Crystal, Method, Result
orthorhombic Cu₂GeTe₃(010)/cubic MgTe₂(100) interface, r2SCAN+rVV10, shortest interatomic distance across the interface 2.57 Å; interfacial dipole shift 0.0423 eV
3C-Ag(110)/orthorhombic LaGaO₃(100) interface, r2SCAN+rVV10, shortest interatomic distance across the interface 2.36 Å; interfacial dipole shift 0.350 eV
orthorhombic CrB(010)/orthorhombic Te₂SO₇(010) interface, r2SCAN+rVV10, shortest interatomic distance across the interface 1.93 Å; interfacial dipole shift -4.13 eV
Pnma NiGe(101) on R-3m Bi2Te3(0001), r2SCAN+rVV10, shortest interatomic distance across the interface 2.47 Å; interfacial dipole shift 0.294 eV
orthorhombic PtGe₂(110)/cubic BAs(110) interface, r2SCAN+rVV10, shortest interatomic distance across the interface 2.07 Å; interfacial dipole shift -0.705 eV
"Pm-3m VRh3(100) on Pnnm RuAs2(101), fit 2", r2SCAN+rVV10, shortest interatomic distance across the interface 2.39 Å; interfacial dipole shift 0.263 eV
cubic YH₂(111)/monoclinic Ta₂O₅(100) interface, r2SCAN+rVV10, shortest interatomic distance across the interface 2.00 Å; interfacial dipole shift -1.65 eV
CsCl-type PrMg(100)/trigonal Mg₃Sb₂(0001) interface, r2SCAN+rVV10, shortest interatomic distance across the interface 2.80 Å; interfacial dipole shift -0.123 eV
"body-centered cubic Ta(110)/low-BaSi₂O₅(100) interface, coincidence cell 2", r2SCAN+rVV10, shortest interatomic distance across the interface 2.10 Å; interfacial dipole shift 4.10 eV
R-3c NdAlO3(01-12) on Fm-3m KF(100), r2SCAN+rVV10, shortest interatomic distance across the interface 2.45 Å
hexagonal NbN(10-10)/cuprite Cu₂O(110) interface, r2SCAN+rVV10, shortest interatomic distance across the interface 1.87 Å; interfacial dipole shift 1.01 eV
rock-salt NbN(100)/orthorhombic SiS₂(010) interface, r2SCAN+rVV10, shortest interatomic distance across the interface 2.72 Å; interfacial dipole shift -0.273 eV
"Pm-3m PrCd(110) on Pn-3m SiC2N4(110), fit 2", r2SCAN+rVV10, shortest interatomic distance across the interface 2.44 Å; interfacial dipole shift -0.528 eV
"R32 Ni3S2(01-12) on I4/mmm Ba3In2O6(001), fit 2", r2SCAN+rVV10, shortest interatomic distance across the interface 1.82 Å; interfacial dipole shift 2.21 eV
orthorhombic Ru₄Si₃(001)/tetragonal Ba₂SnO₄(001) interface, r2SCAN+rVV10, shortest interatomic distance across the interface 1.76 Å; interfacial dipole shift 3.44 eV
monoclinic TaSb₂(20-1)/orthorhombic Zn₂SnO₄(010) [spinel (110)] interface, r2SCAN+rVV10, shortest interatomic distance across the interface 1.83 Å; interfacial dipole shift 0.686 eV